Simulation summary

the C54 TiSi2(001) / 6.8 F atoms per nm² / C54 TiSi2(001) junction, listed from the bottom up, close-packed rows parallel, with a the shortest axis and c the longest by r2SCAN (remark: an idealized interface; a lower structure may exist) => σ_Bader(F) -5.8 e/nm²